## O6Ti2Zr (Cm)
r²SCAN results
lattice constant a: 9.820 Å
lattice constant b: 3.653 Å
lattice constant c: 6.625 Å
density: 4.516 g/cm³
mean distance to the nearest neighbour: 1.882 Å
β of the conventional cell: 118.9 °
experiment: O6Ti2Zr (srilankite, Pbcn): density 4.77 g/cm³

## Cs2Pd2PtSe4 (Fmmm), -0.75% biaxial strain in the (010) plane
r²SCAN results
energy relative to the unstrained cell: 0.362 meV/atom
mean in-plane stress, positive in tension: -0.259 GPa

## As2Ir2Zr (I4/mmm)
MACE-MPA-0 (machine-learned potential) results
remark: doubtful: it relaxed to a cell whose proportions differ from the given one's by over 8%
volume: 17.2 Å³/atom

## Cd2HgMg2Te5 (R3m), biaxially strained by -1.2% in the (0001) plane
GGA-PBEsol results
volume: 33.4 Å³/atom

## CrRh3 (Pm-3m)
rSCAN results
magnetic moment: 0.45 μB/atom

## Mo2TaTi (Pmmm)
HSE06 results
lowest optical phonon at the zone centre (negative if imaginary): 141.9 cm⁻¹

## BiInS2 (C2/m)
LDA results
remark: doubtful: it includes the strain energy of another functional's geometry
formation energy: -0.50 eV/atom

## Ir2Mg2Y (I4/mmm), at the lattice parameters of Mg2YFe2
GGA-PBEsol results
theoretical band gap: 0.00 eV

## HfGe (Pnma)
LDA results
remark: doubtful: it includes the strain energy of another functional's geometry
formation energy: -0.73 eV/atom

## barium platinate (Cmcm)
B3LYP results
theoretical smallest direct gap: 2.723 eV

## Cs2O2S2W (C2/c)
GGA-PBEsol results
formation energy: -1.65 eV/atom

## OSe5Ti6 (P-62m)
GGA-PBEsol results
density of states within about 0.4 eV of the Fermi level: 0.338 states/eV per atom
shear modulus (Hill average): 87.00 GPa
Young's modulus (Hill average): 216.1 GPa
highest zone-centre vibration of the computed cell: 364.7 cm⁻¹
Poisson's ratio (Hill average): 0.242
longitudinal speed of sound in a polycrystal: 6.383 km/s

## NPY10 (P2/m)
r²SCAN results
longitudinal speed of sound in a polycrystal: 4.225 km/s
transverse speed of sound in a polycrystal: 2.324 km/s
elastic Debye temperature: 250.2 K

## AlB2N3 (Imm2), -0.5% axial strain in the [010] direction
HSEsol results
theoretical smallest direct gap: 4.681 eV

## BiCsKS4Sc (P2/m)
GGA-PBEsol results
static dielectric constant: 20.0

## BrClILa (Pm), +3.38% shear deformation between [100] and [010]
r2SCAN+SOC results
theoretical band gap: 2.74 eV

## CaN2Zr (R-3m), pressurized to 8 GPa
TM results
volume: 12.7 Å³/atom

## C2N3Nb4V (P-6m2)
MACE-MPA-0 (machine-learned potential) results
remark: without LO-TO splitting
highest zone-center phonon: 598 cm-1

## SNF (P-421c), at 4 GPa
vdW-DF3-opt1 results
theoretical smallest direct gap: 3.249 eV

## tetragonal SiS2 (I-42d), -1.5% uniaxial strain along [001]
GLLB-SC results
theoretical band gap: 5.40 eV

## Y2CuZnAs2O2 (P-4m2)
r²SCAN results
volume: 16.8 Å³/atom

## In2MgSr (Fm-3m)
GGA-PBEsol results
shear modulus (Hill average): 14.33 GPa
Young's modulus (Hill average): 38.04 GPa
elastic constant C11: 55.22 GPa
elastic constant C12: 27.48 GPa
elastic constant C44: 14.64 GPa
Poisson's ratio (Hill average): 0.327

## In2PSb (C2/m)
GGA-PBEsol results
transverse speed of sound in a polycrystal: 1.816 km/s
elastic Debye temperature: 211.3 K

## C2LuTa (R-3m)
LDA results
density of states within about 0.2 eV of the Fermi level: 0.161 states/eV per atom
mean Fermi velocity: 5.344 10⁵ m/s